DFT results

Calculations on the band of the umbrella of CH3 bonded to O (mixed with the antisymmetric deformation of CH3 bonded to O; 3 modes per cell) at the reacting site after the step O-H* + Si(nPr)(OMe)3 → O-Si(nPr)(OMe)2* + MeOH on Q³ α-cristobalite SiO2(101) surface (4.9 SiOH nm⁻²) (1.6 nm² cell) with rev-vdW-DF2 (remark: not checked against measurements; the product may have lower forms) yield a per-cell infrared absorption intensity for light polarized normal to the surface of 3.3 km/mol.

With harmonic transition-state theory on RPBE//rev-vdW-DF2, we obtain for the reaction Ru(C6H6)(chd)* → Ru(cyclo[CCHCHCHCHCH])(chd)* + H* on Ru(0001) precovered with 3.8 CO per nm² (1.59 nm² cell, chd: 1,3-cyclohexadiene) (remark: any barrier to entering the layer is left out) a log10(s_r) at 300 °C, with s_r the reactive sticking coefficient without blocking by the layer of -11.4.

With HSE06-D3//r2SCAN+rVV10, we obtain for atomic H adsorbed on hydroxylated α-Al2O3(0001), with 15.3 bridging OH per nm² (coverage 0.73 per nm²) (remark: not checked against measurements) an adsorption energy E_ads (negative = exothermic) of -0.04 eV and a ΔE_ads relative to ½ H2(g) of 2.23 eV.

Calculations on antimony replacing aluminum in YAl3N4 (Cm, #8) (an ordered alloy, on the 2a site with 4 N neighbours at a mean 1.96 Å) with r2SCAN yield a nearest-neighbour Sb–N distance, charge state +1 of 2.07 angstrom, a displacement of Sb from the lattice site in charge state +1 of 0.07 angstrom, a nearest-neighbour Sb–N distance, charge state 0 of 2.10 angstrom, a displacement of Sb from the lattice site in charge state 0 of 0.17 angstrom, a nearest-neighbour Sb–N distance, charge state -2 of 2.24 angstrom and a displacement of Sb from the lattice site in charge state -2 of 0.49 angstrom.

Calculations on gaseous FeH(CO) (name: carbonylhydridoiron) with ωB97X-D3(BJ) yield a vibrational zero-point energy of 0.361 eV, a lowest vibrational frequency in the harmonic approximation of 245 1/cm and a harmonic wavenumber of the highest-frequency mode of 2113 1/cm.

Calculations on electron-impact ion-pair formation from gas-phase RhH(OAc)2 giving Rh(OAc)2⁺ and H⁻ with B2GP-PLYP-D3(BJ)//ωB97X-D3(BJ) (remark: not checked against measurements; a ground state's spin is unsure) yield a 0 K thermochemical threshold energy of 10.58 eV.

Calculations on tungsten replacing aluminum in zinc-blende aluminum monophosphide with r2SCAN (remark: this charge state isn't settled) yield a QTAIM charge of the W atom with the defect in the 0 charge state of 1.04 e and a QTAIM charge of the W atom with the defect in the -1 charge state of 0.88 e.

Calculations on the conversion of Co(CH3N(CH2)CH2CH2N(CH3)CH3)Cl2* to CoCl2* plus CH3N(CH2)CH2CH2N(CH3)CH3* on the CoSi2(111) slab terminated by silicon with rev-vdW-DF2 (remark: the saddle has no imaginary mode on a rigid slab; the saddle is mainly another motion than the bond's breaking) yield a Co-N bond length in the transition state (breaking bond) of 3.17 angstrom, a net atomic Bader charges summed over the adsorbate in the transition state of -1.51 e and a ZPVE correction to the forward barrier height of -0.05 eV.

Calculations on Nb7As4 (C2/m) (r2SCAN structure, axes b < c < a) with PBEsol yield a mean Fermi velocity v_F of 2.83 ×10⁵ m/s.

Calculations on a hydroxyl's O at interstitial H (charge +1) in non-crystalline In–Ga–Zn oxide with [In]:[Ga]:[Zn] = 2:3:1 with LAK ΔSCF on r2SCAN geometries (remark: a learned potential made the glass; without the cell's charged background, about 0.2 eV higher per unit of positive charge; some sites include a lasting rearrangement of the glass) yield a mean O 1s core-level binding-energy shift over 8 sites (relative to the O mean in the defect-free film) of 1.72 eV, a shift in O 1s core-electron binding energy (ΔCEBE) from the O average of the film without defects, minimum of 8 sites of 1.18 eV and an O 1s core-level shift (CLS) from the mean O 1s BE of the defect-free film, maximum across 8 sites of 2.20 eV.

Calculations on the reaction SiH4(g) + Cl* → H* + SiH3Cl(g) (exchange with a surface group; the two bonds swap partners) at a surface Si atom on Si(001)-(2×1):Cl at an in-plane strain of +1.5% (2.44 nm² cell) with r2SCAN+rVV10 (remark: not checked against measurements) yield a forward reaction barrier from the adsorbed state of 1.52 eV, an E_TS − E(separated reactants) of 1.39 eV, a reverse activation barrier measured from the adsorbed final state of 1.41 eV and an effective energy barrier including the desorption step (largest climb from any state to any later state) of 1.52 eV.

Calculations on the band of the symmetric N-H stretch of hydrogen-bonded NH2 bonded to Al (one mode per cell) at the reacting site after the step N-H* + Hf(NMe2)4 → N-Hf(NMe2)3* + HNMe2 on NH2/H-terminated AlN(10-10) (one NH2 on each surface Al, one H on each surface N) (0.9 nm² cell) with rev-vdW-DF2 (remark: the product may have lower forms) yield an ω_harm of 3316 1/cm.

Calculations on Au5 cluster adsorbed on monolayer MoS2 (lowest flat-lying form) with r2SCAN+rVV10 (remark: the program warned about an electronic state; the flat form isn't level) yield a shortest intracluster Au–Au distance of 2.64 angstrom, a shortest interatomic distance to S in the surface of 2.40 angstrom, a net Bader charge of the cluster of 0.08 e, a m_s of the cluster (Hirshfeld, net) of 0.6 Bohr magnetons and a cluster/support interaction energy with the isolated cluster kept at its adsorbed geometry (positive for attraction) of 2.46 eV.

Calculations on V_O defect in amorphous In-Zn oxide, In/Zn = 1/5 (150-atom sample no. 3, Fermi level at the conduction band minimum, against ½O2) with HISS (remark: a learned potential made the glass; not checked against measurements) yield an E_form (q = 0, most stable site) of 3.03 eV.

With scalar-relativistic PBE0, we obtain for a free pair of neutral krypton atoms (lowest electronic state found, spin-unrestricted) (remark: unlike r2SCAN's) an excess of α over β electrons at an interatomic distance of 1.2 Å of 0.00.

Calculations on gaseous Si(iBu)F2 (name: difluoro(isobutyl)silicon) with r2SCAN-D4//ωB97X-D3(BJ) (remark: not checked against measurements) yield a vertical ionisation energy (VIE) of 8.41 eV, an adiabatic ionization potential of 7.09 eV, a vertical electron affinity (VEA) of 0.75 eV and a vertical detachment energy (VDE) of the anion of 2.02 eV.

Calculations on hydrogen-occupied oxygen vacancy (one H) in a-In-Ga-Zn-O, metal atomic ratio In:Ga:Zn = 2:1:1 (Fermi level at the conduction band minimum, against ½O2 and ½H2) with DD-PBE0 (remark: a learned potential made the glass; not checked against measurements) yield a formation energy standard deviation among defect sites, charge +1 of 0.40 eV.

Calculations on tricarbonyl(trimethylenemethane)ruthenium adsorbed on a full inhibitor layer of acetic acid (bound by AcOH + OH* → C2H3O2* + H2O; 4.1 per nm²), less one molecule per cell, on amorphous TiO2 with 4.1 OH per nm² (1.46 nm² cell, gas at 10 Pa) with transition-state theory on HSE06-D3(BJ)//r2SCAN+rVV10 (remark: not checked against measurements; one patch of a glass that a learned potential made; with estimated vibrations) yield a log₁₀ of the equilibrium fractional surface coverage of the undissociated molecule at 250 °C, reactions excluded of -5.6.

With RPBE//rev-vdW-DF2, we obtain for the surface reaction CH3OH(ads) → CH3(ads) + OH(ads) on CO-covered Rh(111) (6.0 CO per nm²) (1.01 nm² cell) an activation barrier relative to the adsorbed reactant of 1.83 eV, a reverse activation barrier from the separately adsorbed products of 1.36 eV, an apparent activation energy relative to the gas-phase reactant of 1.59 eV and an E_TS(covered) − E_TS(clean), both relative to the gas phase of -0.38 eV.

With ωB97M-V without VV10//ωB97X-D3(BJ), we obtain for gaseous NbOCl3 (name: trichlorooxoniobium) (remark: not checked against measurements) an isotropic static electronic polarizability of 12.5 Å^3.

Calculations on cobalt replacing indium in cubic diindium trioxide (in its lowest form at each charge) with HSE06 (remark: the supercell may bias an open shell's anisotropy; not checked against measurements) yield a lowest principal elastic dipole moment at charge 0 (positive sign: defect expands the lattice) of -9.4 eV, a P_2 (q = 0), elastic dipole tensor eigenvalue with P_1 ≤ P_2 ≤ P_3 (positive for expansion) of -8.0 eV and a P_1 in the 0 charge state (elastic dipole principal values ordered P_1 ≥ P_2 ≥ P_3, positive for dilatation of the crystal) of -7.4 eV.

With r2SCAN+rVV10, we obtain for a 4-layer stack of BN in Ab Bc Ca Ac stacking (sites lettered from the bottom, anions in capitals) (remark: not checked against measurements) an interlayer binding energy E_b per interface of 21.16 meV/Å², a dipole potential step (upper vacuum relative to lower vacuum) of 243.5 mV and a vertical 2D polarization (up is positive) of 2.156 pC/m.

With optB88-vdW//rev-vdW-DF2, we obtain for the reaction WO(N(CH3)2)* → W(N(CH3)2)* + O* on W(110) (remark: the same calculation in rev-vdW-DF2 missed its lab check) an activation barrier relative to the adsorbed reactant of 1.20 eV.

With PBEsol (partly with r2SCAN force constants) + T-matrix and Boltzmann transport, we obtain for the copper interstitial in InAs (indium monoarsenide) (charge +1, no free-carrier scattering, 1e20 defects/cm³) (remark: the same calculation in r2SCAN missed its lab check on dopants that give free carriers; the defect's scattering is probably a little low; the host's gap nearly or wholly closes in this functional) a lattice thermal conductivity at 300 K with defect scattering from force-constant changes only (defect mass neglected) of 14.6 W/mK.